First-principles data

formula & symmetry & case & functional & result \\
\hline
tetragonal Ti$_{3}$Hf$_{2}$CN$_{4}$(110) surface & I4mm & 6.5 Å film & rMS-RPBEl & electronic DOS in a window of about ±0.2 eV centered on the Fermi energy 0.341 states/eV per atom \\
triclinic Pt$_{14}$CrNb & P$\bar{1}$ & - & PBEsol+DMFT & theoretical E$_{gap}$ 0.00 eV \\